Calculated properties

When a 2D sheet of Hf₂S₆Sn [C2/m, monoclinic] (2 layers) is calculated with HSE06@PBE, the calculated bandgap is 1.86 eV.
We ran PET-OMat-S (machine-learned potential) on Ni_{Mn} in AlB2-type manganese diboride (1 in 8) and found that its substitution energy E_sub is 1.69 eV.
We ran LAK on the (010) surface of GeC5Si2 [Cm] (7.5 Å film) (remark: doubtful: it includes the strain energy of another functional's geometry) and found that its E_surf is 2.55 J m-2.
We ran DFT-r2SCAN on Ba_{Cs} in CsCdF₃ (cesium cadmium fluoride) [R3̄m, rhombohedral] (under +3% of biaxial strain in the (111) plane (on the ordered crystal's own axes), 1 in 8) and found that its calculated largest Eg near the Fermi energy is 3.822 eV and its calculated energy gap between occupied and unoccupied states is 0.000 eV.